Calculated properties

1. cubic Al3Cu3Ni2 (space group Pn-3m): DFT (r2SCAN) ΔHf -0.4 eV/atom
2. rhombohedral Hf7In2N8 (space group R-3m): DFT (r2SCAN) ΔHf -1.6 eV/atom
3. (110) tetragonal Zr2Al2S2F7 surface (space group I4/mmm): DFT (r2SCAN) surface energy σ 0.7 J m⁻²
4. CsSc12Te15 (space group P-62m): r2SCAN+rVV10 ⟨γ⟩_Wulff 0.36 J m⁻², fraction of the Wulff shape covered by the predominant {hkl} family 62 %, flatness of the Wulff polyhedron 3.08, elongation of the Wulff shape 1, particle sphericity from the Wulff construction 0.73, E_f of a 5 nm nanoparticle -1.293 eV/atom
5. tetragonal RhNaSi (space group P4/nmm): DFT (r2SCAN) mean energy for a set of vacant lattice sites 1.84 eV
6. orthorhombic InBr (space group Cmcm): optB86b-vdW density 5.10 g/cm^3, ΔE vs. competing phases -40 meV per atom [measured: density = 4.96 g/cm³ (orthorhombic)]
7. (100) cubic Si33C31 surface (space group P-43m): DFT (r2SCAN) (remark: may be polar) surface energy σ 3.5 J m⁻²
8. tetragonal B2O3 (space group P-4): r2SCANh calculated lowest direct bandgap 7.30 eV, density 1.82 g/cm^3, ΔE vs. competing phases 64 meV per atom [measured: B2O3 (amorphous): density = 1.85 g/cm³ (glass)]
9. tetragonal AlBe2CuS4 (space group I-4): DFT (r2SCAN) ΔHf -1.1 eV/atom
10. rock-salt LaO (space group Fm-3m): SCAN ΔHf -3.1 eV/atom
11. tetragonal In2ZnGeN4 (space group P-4): DFT (r2SCAN) ΔHf -0.2 eV/atom
12. (001) tetragonal SnMgLiNaSe4 surface (space group I-4): r2SCAN+rVV10 surface energy σ 0.6 J m⁻²
13. cubic Ti4Fe3CaO12 (space group Im-3): hybrid DFT (HSE06) (remark: the magnetic order is undecided) magnetic moment per atom 0.0 μB/atom
14. Heusler AlHfCu2: DFT (r2SCAN) calculated E_gap 0.0 eV
15. tetragonal SiTe2 (space group I-42d): r2SCAN+rVV10 ΔHf -0.1 eV/atom
16. B3ON2F (space group P21/c): r2SCAN+rVV10 (remark: no self-trapped carrier was found) stabilisation energy of the self-trapped hole relative to the delocalised hole 0.00 eV